When the Ga_As–O_As pair in gallium arsenide (charge state +1) is calculated with DFT-r2SCAN (remark: such values missed their lab check; the ground state's spin is unsure; one k-point can split like atoms by about 0.3 eV), the initial-state shift in As 3d core-electron binding energy (ΔCEBE) from its perfect-crystal value, for a single atom 3.2 Å from the defect center is 0.50 eV, the initial-state As 3d core-level binding-energy shift relative to the perfect crystal (single atom 3.3 Å from the defect center, lower value of the 2 inequivalent sites at that distance) is 0.02 eV, the As 3d BE shift vs. defect-free bulk in the initial-state approximation (single atom 3.3 Å from the defect centre, higher-valued of 2 environments at this distance) is 0.11 eV, the initial-state shift in As 3d core-electron binding energy (ΔCEBE) from its perfect-crystal value, for a single atom 4.2 Å from the defect center is 0.15 eV, the initial-state shift in As 3d core-electron binding energy (ΔCEBE) from its perfect-crystal value, for a single atom 4.6 Å from the defect center is 0.32 eV and the initial-state As 3d core-level binding-energy shift relative to the perfect crystal (single atom 5.0 Å from the defect center, lower value of the 2 inequivalent sites at that distance) is 0.10 eV.